HSE06 on r2SCAN geometries gives an In atom (bonded to 6 O; to 7 O without the defect; 2.42 Å from the defect) at an O vacancy (charge 0; the missing O was bonded to 4 In; nearest metals In at 1.8 Å, In at 2.0 Å, In at 2.4 Å, In at 2.6 Å and In at 3.3 Å) in amorphous In-Ga mixed oxide with a molar In-to-Ga ratio of 3:1 (remark: such values missed their lab check, which had only other elements; a learned potential made the glass; it may ionize in a larger cell) a nuclear quadrupole interaction constant C_Q(¹¹⁵In) of -193 MHz.